Computed values

VW₂B₄ [Immm], (112) surface plane by r²SCAN → E_surf 2.3 J m-2
LuSc₂₂MoSe₂₄S₂₄ [P1], (010) surface plane by r²SCAN → E_surf 0.3 J m-2
γ-TiAl [P4/mmm], (100) surface plane by r²SCAN → E_surf 2.1 J m-2
Sc₃HfSiO₄(AsO₄)₃ [P-4m2], (110) surface plane by r²SCAN → E_surf 1.1 J m-2